Computed values

PBEsol on HSE06 geometries predicts that the (Sc_{Ga}–Ca_{Ga}) defect complex in wurtzite GaN (charge 0, spin 1/2, about C1 symmetry, nucleus: Ga with 4 N at 1.92 to 1.96 Å, 1.96 Å from the atom with the most spin, the higher in isotropic coupling's size of 2 such) has an e²qQ/h for ⁶⁹Ga of 14.1 MHz and a Voronoi atomic spin population ρ of -0.002 electrons.